Calculated properties

Task: estimate the DFT-r2SCAN result for Mg3Hg3Se5Te (C2/m).
Answer: ΔE_f -0.68 eV/atom

Q: What does DFT-HSE06 give for NbWMn4 (P-3m1) (biaxially strained by +3% in the (0001) plane, cell otherwise fixed)?
A: The energy relative to the unstrained structure is 42.96 meV atom⁻¹ and the mean in-plane stress (negative in compression) is 17.44 GPa.

Q: What does PET-OMat-S (machine-learned potential) give for CoMoIrRh (Pmmm)?
A: The G_H is 143.0 GPa, the E_VRH is 361.5 GPa, the Poisson's ratio (Hill) is 0.264, the longitudinal sound velocity v_l (polycrystalline) is 5.699 km/s, the transverse elastic wave velocity in the polycrystal is 3.227 km/s and the elastic Debye temperature θ_D is 447.5 K.

Q: What does DFT-r2SCAN give for WInCl6 (F-43m)?
A: The calculated VBM–CBM gap is 0.00 eV.

Task: estimate the DFT-r2SCAN result for V2NiRu7Si6 (Fmm2) (-2.25% biaxial strain in the (001) plane, other dimensions held).
Answer: nearest-neighbor distance averaged over all atoms 2.404 Å, distance from vanadium to the closest atom in its first coordination shell 2.453 Å and distance from vanadium to the furthest atom in its first coordination sphere 3.007 Å

Q: What does DFT-r2SCAN give for Cu2GaTiS4 (I-4) (on the lattice of Cu2GaAlS4)?
A: The nearest-neighbor distance averaged over all atoms is 2.281 Å and the average Ti-site bond length (4 nearest neighbors) is 2.339 Å.

Task: estimate the DFT-r2SCAN result for PtAu2InBi (P3m1).
Answer: D(E) averaged from about 0.2 eV below to about 0.2 eV above E_F 0.387 states/eV per atom

Task: estimate the rev-vdW-DF2 result for SiSb4Te7 (P-3m1) (biaxially strained by -1.2% in the (0001) plane).
Answer: mean atomic volume 30.9 Å³/atom